GFN1-xTB (tight binding) gives Nb2S [P4/nmm, no. 129] (remark: doubtful: it relaxed to a cell whose proportions differ from the given one's by over 8%) a volume per atom of 16.9 Å³ per atom. r²SCAN+D3(BJ) gives ZnO [P3m1] a calculated largest energy gap near the Fermi level of 1.179 eV and a calculated highest occupied to lowest unoccupied eigenvalue gap of 1.179 eV. Experiment gives ZnO (wurtzite, P63mc) a band gap of 3.2 eV. GAM predicts that AuRhSr2C [P4/mmm, no. 123] has a volume per atom of 24.5 Å³ per atom. PBEsol predicts that the (10-10) surface plane of AlCrTaC [P63mc, no. 186] (thickness t = 10.3 Å) has a work function Φ of 4.19 eV. HSE06 predicts that GaIn3PAs3 [P3m1, no. 156] has a calculated largest energy gap near the Fermi level of 0.564 eV and a calculated highest occupied to lowest unoccupied eigenvalue gap of 0.564 eV. AM05 gives SrCaPt6Ga4 [P6/mmm] (remark: doubtful) a DOS near E_F (about ±0.4 eV) of 0.242 states/eV per atom. SCAN+rVV10 gives Ga2SiTe [I-42d, no. 122] a calculated largest energy gap near the Fermi level of 0.965 eV and a calculated highest occupied to lowest unoccupied eigenvalue gap of 0.965 eV. PBEsol predicts that Sn2IrRhBa [I-4m2, no. 119] has an elastic stiffness constant C33 of 93.23 GPa, an elastic stiffness constant C44 of 45.46 GPa, a polycrystalline Poisson's ratio ν (Hill average) of 0.280, a longitudinal sound speed in the polycrystalline material of 3.707 km/s, a shear sound speed (polycrystalline) of 2.048 km/s and a Debye characteristic temperature from elastic data of 237.7 K. r2SCAN predicts that Mn5Si [P-62m, no. 189] has an a of 4.242 Å and a lattice constant c of 4.068 Å. r²SCAN+D3(BJ)-ATM predicts that a phosphorus-on-sulfur substitution (next to 2 In and 1 Sc) in InScS3 [Cc, no. 9] (substitution level 1/18) has a total magnetization of the cell of 1 Bohr magnetons and a maximum site-projected spin moment of 0.467 Bohr magnetons. r²SCAN+D3(BJ)-ATM gives a neutral gallium antisite on the copper site in Ga2CuAu4 [Pbam, no. 55] (28-atom cell, μ_i = μ_i(pure element)) a ΔE_f of -0.13 eV. MACE-MPA-0+D3(BJ) (machine-learned potential) predicts that the (100) surface plane of TaBa2RbO5 [Immm, no. 71] (thickness t = 4.0 Å) has a surface energy σ of 0.57 J/m^2. r2SCAN gives an antimony-on-lead substitution in PbHfO3 (lead hafnate) [P21/m, no. 11] (12.5% Sb doping) (remark: doubtful) a total magnetization of the cell of 0.333 Bohr magnetons and a maximum site-projected spin moment of 0.013 Bohr magnetons. PET-MAD-S 1.6 (machine-learned potential) predicts that ordered PbS0.25Se0.75 [C2/m, no. 12] has a volume per atom of 28.8 Å³ per atom. r²SCAN+rVV10 gives Al4NP3 [Cm, no. 8] a calculated largest energy gap near the Fermi level of 0.897 eV and a calculated highest occupied to lowest unoccupied eigenvalue gap of 0.897 eV. r2SCAN gives the (010) surface plane of Al3Cu2NiHf2Sc [Amm2, no. 38] (thickness t = 16.7 Å) an average distance from each atom to its closest neighbor of 2.528 Å, a film thickness (nucleus to nucleus) of 15.34 Å and a shortest interatomic contact of 2.439 Å. TASK predicts that the (11-20) surface plane of Ac2S2Te [P-3m1, no. 164] (thickness t = 4.8 Å) has a calculated min. direct gap of 3.781 eV. HSEsol gives AgTaO3 [P4/mbm] a calculated min. direct gap of 3.118 eV. r²SCAN+SOC gives a neutral yttrium antisite on the strontium site in YMg2Sr [P4/mmm, no. 123] (32-atom cell, μ_i = μ_i(pure element)) (remark: doubtful: it includes the strain energy of another functional's geometry) a ΔE_f of 0.12 eV. r2SCAN gives a neutral Ga-on-Cd antisite (site 1 of 3) in Cd3Ga2GeO8 [Cm] (28-atom cell, from the pure elements) a ΔE_f of -1.75 eV. r²SCAN+SOC predicts that a lead-on-titanium substitution in C54-titanium disilicide (substitution level 1/12) (remark: doubtful: it includes the strain energy of another functional's geometry) has a substitutional energy of 6.17 eV. PBEsol+SOC predicts that a cobalt-on-iridium substitution in PdIr2Y3 [Cmmm, no. 65] (25% Co doping) has a DOS near E_F (about ±0.4 eV) of 0.559 states/eV per atom, a total magnetization of the cell of 0.553 Bohr magnetons, a maximum site-projected spin moment of 0.819 Bohr magnetons and a largest single-atom μ_orb (magnitude) of 0.061 Bohr magnetons. r2SCAN predicts that a magnesium-on-sodium substitution in InNaGe [F-43m, no. 216] (substitution level 1/8) has a DOS near E_F (about ±0.4 eV) of 0.150 states/eV per atom. r2SCAN gives HfV3Bi2 [Cmcm] (remark: doubtful) a magnetic moment per atom of 0.14 μ_B/atom.